## Sr2CdUO6 in P21/c
PET-OMat corrected by r²SCAN results
mean linear thermal expansion from 300 K to 1200 K in dynamics under a potential corrected by DFT: 13.1 10⁻⁶/K
size of the mean linear thermal expansion from 300 to 1200 K: 13.1 10⁻⁶/K
largest less least expansion among the cell's axes, from 300 K to 1200 K, in dynamics under a potential corrected by DFT: 17.8 10⁻⁶/K